α-quartz SiO2, Na at an interstitial site (Na_i), spin magnetic moments of 1 and 0 μB in charge states 0 and -1, respectively, metastable in charge state 0; r2SCAN (remark: one charge is never the lowest (negative U); the carrier moves to other atoms on the way, and a lower barrier may exist; one vibration describes it poorly; such barriers missed their lab check, and real ones can be far lower); classical capture barrier from the configuration-coordinate curves (hole capture at charge -1): 1.72 eV; Marcus capture barrier (hole capture at charge -1): 0.50 eV
monoclinic HfO2 (P21/c), averaged over directions; PBEsol (partly with r2SCAN force constants) + Boltzmann transport (3- and 4-phonon scattering) (remark: not checked against measurements; the host's anharmonic force constants fit less well than usual); lattice thermal conductivity at 300 K (isotopically pure): 13.2 W/(m K)
Si(100) (2×1) surface with two H per dimer, one on each dimer atom, reaction Si-H* + MoCl5 → Si-MoCl4* + HCl (ligand exchange on a hydrogen-ended surface), 1.18 nm² simulation cell; RPBE//r2SCAN+rVV10 (remark: not checked against measurements); activation barrier (from the adsorbed state): 0.95 eV; transition-state energy (relative to the separated reactants): 1.50 eV; reverse barrier (from the adsorbed products): 0.62 eV; overall barrier (largest rise from any state to a later one, desorption included): 1.50 eV
amorphous InGaZnO4 with a low mass density of 5.24 g cm⁻³, H atom (neighbours Zn at 1.62 Å (which has 3 O), Ga at 1.67 Å (3 O); nearest O at 2.49 and 2.74 Å) at an O vacancy holding one H (charge +1; as H on metal; the missing O was bonded to 1 Ga and 2 Zn; nearest metals Ga at 1.6 Å, Zn at 2.0 Å, Zn at 2.1 Å, Zn at 3.4 Å and Ga at 3.6 Å); HSE06 on r2SCAN geometries (remark: such values missed their lab check, which had only other elements; a learned potential made the glass); quadrupole coupling C_Q of ²H: 0.094 MHz; field-gradient asymmetry η: 0.26
one CO2 molecule on free-standing monolayer h-BN with a triangular nine-atom hole (six B and three N) whose 9 rim atoms each carry one H; RPBE-D3(0) on r2SCAN+rVV10 geometries (remark: r2SCAN+rVV10 missed its lab check on the few such cases measured; partly strain, at r2SCAN+rVV10's lattice constant; only a gas that has settled in a well meets a barrier); energy relative to the free gas (at the transition state for passing through): -0.133 eV
gas-phase dissociation GaCl3(NMe3)⁺ (in loosely held pieces) → GaCl2(NMe3)⁺ + Cl; ωB97M-V//ωB97X-D3(BJ) (remark: not checked against measurements); dissociation energy at 0 K: 1.78 eV
anatase TiO2 (I41/amd), Cu on Ti's site, charge -2, spin 1/2, about C2v symmetry, nucleus: O with 2 Ti at 1.83 to 1.84 Å and 1 Cu at 2.24 Å, 2.24 Å from the atom with the most spin; HSE06; isotropic ¹⁷O hyperfine coupling a: -4.16 MHz; axial ¹⁷O hyperfine coupling b (A∥ = a + 2b): -2.72 MHz; quadrupole coupling eQVzz/h of ¹⁷O: 1.06 MHz; field-gradient asymmetry η: 0.59; net spin on the atom (in its Voronoi cell): 0.010 electrons; net s spin on the atom (in its PAW sphere): 0.001 electrons
gas-phase dissociative ionization e⁻ + InMe2 → InMe + CH3⁺ + 2 e⁻; B2GP-PLYP-D3(BJ)//ωB97X-D3(BJ) (remark: not checked against measurements); thermochemical threshold energy at 0 K: 10.78 eV
cleavage of bromine from surface-bound AlH(CH3)2Br, with AlH(CH3)2 and Br both staying adsorbed, on Al3Ta(110) terminated by aluminum; r2SCAN+rVV10//rev-vdW-DF2 (remark: this method puts whole depositions too far uphill); reaction energy (each species adsorbed separately): -0.40 eV
gaseous In(SH)2, name: bis(sulfanyl)indium; ωB97M-V//ωB97X-D3(BJ) (remark: not checked against measurements); vertical ionization energy: 8.06 eV; adiabatic ionization energy: 7.14 eV; vertical electron affinity: 2.09 eV; adiabatic electron affinity: 2.63 eV; anion vertical detachment energy: 2.98 eV
a Si dangling bond (backed by three Si) with added OH near the interface of nitrided SiO2 on Si(001), 1.4 Å into the Si from interface 1; r2SCAN (remark: one site in one model; this method missed its lab check); O-H bond length (charge state 0): 0.968 Å; harmonic O-H stretch wavenumber (charge state 0): 3649 cm-1; anharmonic O-H stretch wavenumber (charge state 0): 3414 cm-1; harmonic O-D stretch wavenumber (charge state 0): 2656 cm-1; anharmonic O-D stretch wavenumber (charge state 0): 2532 cm-1
a vacancy of Zr in free-standing monolayer 1T-ZrSe2; dielectric-dependent range-separated hybrid r2SCAN; most stable charge with Fermi level in mid gap: 0.00 e; highest stable charge: 2 e; lowest stable charge: -2 e
dissociation of ClO3F into ClO2F and O in the gas phase; ωB97M-V//ωB97X-D3(BJ) (remark: not checked against measurements); bond dissociation energy at 0 K: 2.13 eV
Hf adatom on a free-standing InSe monolayer containing a single top-layer Se vacancy, adsorption from the upper side, 63 sheet atoms per supercell; r2SCAN+rVV10; highest filled level relative to the vacuum (on the atom's side): -5.19 eV; lowest empty level relative to the vacuum (on the atom's side): -4.10 eV
bare Ru(0001), reaction Hf(NMe2)4 → Hf(NMe2)3* + NMe2* (Hf(NMe2)4 = tetrakis(dimethylamido)hafnium) at a full inhibitor layer of isopropanol (bound by iPrOH → C3H7O* + ½ H2; 3.8 per nm²), less one molecule per cell,, 1.57 nm² cell; rev-vdW-DF2//r2SCAN+rVV10 (remark: not checked against measurements; the inhibitors move aside, over an unknown barrier); reaction energy (from the separated reactants to the adsorbed products): 0.49 eV
gaseous AlMe(NiPr2)⁻, singlet, anion of: (diisopropylamido)(methyl)aluminium; ωB97X-D3(BJ); Hirshfeld charge on the Al atom: -0.15 e; Hirshfeld charge on the methyl ligand: -0.38 e; Hirshfeld charge on the diisopropylamido ligand: -0.47 e
the gas-phase reaction In(hfac) + H2O → In(OH) + Hhfac, hfac: hexafluoroacetylacetonato; PBE0-D3(BJ) (remark: not checked against measurements); reaction enthalpy at 298 K: 93.8 kJ/mol; reaction entropy at 298 K and 1 bar: 23 J/(mol K)
zincblende GeSi, Na at an interstitial site (Na_i), ordered approximant, net defect charge +1 e, e-ph scattering omitted; HSE06 (partly with r2SCAN force constants) + T-matrix and Boltzmann transport (remark: the same calculation in r2SCAN missed its lab check on dopants that give free carriers; the real, disordered material conducts heat much less well); threshold defect concentration (lowering the lattice thermal conductivity at 300 K by 10%): 1.6e+19 cm⁻³; threshold defect concentration (lowering the lattice thermal conductivity at 300 K by 50%): 2.8e+20 cm⁻³
the gas-phase ion-pair formation e⁻ + HfCl3(acac) → HfCl3⁺ + acac⁻ + e⁻, acac: acetylacetonato; r2SCAN-D4//ωB97X-D3(BJ) (remark: not checked against measurements); thermochemical threshold energy at 0 K: 10.57 eV
PH3 adsorption complex on clean Al(111), molecularly adsorbed at 0.91 per nm²; r2SCAN+rVV10 (remark: some Bader basins are ill defined); net Bader charge on the adsorbate: -0.13 e
amorphous Si3N4 with 4.3 NH2 and 4.3 NH per nm², butanoic acid adsorbed, 1.16 nm² cell; transition-state theory on HSE06-D3(BJ)//r2SCAN+rVV10 (remark: not checked against measurements; one patch of a glass that a learned potential made; the slab has a lower form); Arrhenius activation energy of molecular desorption (250 °C): 1.12 eV; log10 of the rate constant of molecular desorption in s⁻¹ (150 °C): 4.8; log10 of the rate constant of molecular desorption in s⁻¹ (250 °C): 7.4; log10 of the rate constant of molecular desorption in s⁻¹ (350 °C): 9.1; log10 of the rate constant of molecular desorption in s⁻¹ (450 °C): 10.3
wz-AlN:Li,V with 8.33% Li and 8.33% V as percentages of all cation sites, fully relaxed, single Al40Li4V4N48 SQS; HSE06 (remark: the same calculation in r2SCAN+rVV10 missed its lab check; only r2SCAN+rVV10 found the lowest electronic state); optical permittivity perpendicular to c: 4.85; optical permittivity along c: 5.30
gas-phase dissociation ZrCpBr3 → ZrCpBr2 + Br; B2GP-PLYP-D3(BJ)//ωB97X-D3(BJ) (remark: not checked against measurements); bond dissociation energy at 0 K: 4.18 eV
an adatom of Al on free-standing monolayer 1T-ZrS2; rev-vdW-DF2 (remark: depends on the cell's size; not checked against measurements); binding energy of the free neutral atom to the sheet (positive if bound): 2.82 eV